Computed values

hexagonal ScB2(10-11)/trigonal Ag2BaS2(0001) was studied in r²SCAN+rVV10 with HSE06 band edges (remark: this method failed a lab check: a barrier's change between two metals on one substrate), where its electron injection barrier equals -0.03 eV and its hole injection barrier equals 2.01 eV.